Calculated properties

Within PBEsol, tetragonal TiNb3CN3 (P4/mmm) ((001) in-plane biaxial strain of -2%) (remark: doubtful) is found to have an energy relative to the unstrained structure of 19.95 meV/atom.
Within LDA, a nanosheet of gallium telluride GaTe (ε_biax = +0.75% in plane) is found to have an energy relative to the unstrained structure of 0.910 meV/atom and a mean normal membrane stress (tension positive) of 0.609 N/m.
Within LDA, tetragonal tantalum molybdenum carbide TaMoC2 (P4/mmm) is found to have a DOS within ~0.2 eV of EF of 0.469 states/eV per atom.
Within revPBE, tetragonal barium ruthenium niobium oxide Ba2RuNbO6 (P4/mmm) (P = 1.5 GPa) is found to have a DOS within ~0.2 eV of EF of 0.287 states/eV per atom and a largest single-site spin moment (m_max) of 0.000 μB.